DFT results

| Formula | System | Theory | Remark | Arrhenius activation energy of the reaction from the adsorbed state (250 °C) [eV] | Log10 of the rate constant of the reaction from the adsorbed state in s⁻¹ (250 °C) | Log10 of the reverse rate constant in s⁻¹ (250 °C) | Log10 of the reaction probability per collision (250 °C) |
|---|---|---|---|---|---|---|---|
| methylated amorphous SiO2 as a model for SiOCH, with 2.8 Si–CH3 nm⁻² and 1.4 OH nm⁻² | reaction OH* + benzotriazole → C6H4N3* + H2O, 10 Pa gas pressure, 1.45 nm² cell | transition-state theory on HSE06-D3(BJ)//r2SCAN+rVV10 | r2SCAN+rVV10 missed its lab check on sticking probabilities; one patch of a glass that a learned potential made; the slab may have a lower form | 1.45 | -2.4 | 6.4 | -11.1 |